First-principles data

According to PBEsol, cubic NiPdSiTi [F-43m] has an atomic volume of 13.1 Å³/atom.

According to r2SCAN, Zr2TiNb6 [Fmmm] (at 9 GPa) has an atomic volume of 17.9 Å³/atom.

According to PBEsol, tetragonal NbRh2Ru4Ta [P4/mmm] has an atomic volume of 14.3 Å³/atom.

According to SOGGA, LaRh2Zn3 [P6/mmm] has an atomic volume of 16.9 Å³/atom.

At the r2SCAN+D3(BJ) level, orthorhombic CdCl3FKRb [Imm2] shows an atomic volume of 26.3 Å³/atom.

At the PBEsol level, triclinic Pt4S4SiSn3 [P1] shows an atomic volume of 18.3 Å³/atom.

According to OFR2, trigonal CGe2NZr4 [P-3m1] has an atomic volume of 16.0 Å³/atom.

According to LDA, rhombohedral Cu3La [R-3m] has an atomic volume of 17.5 Å³/atom.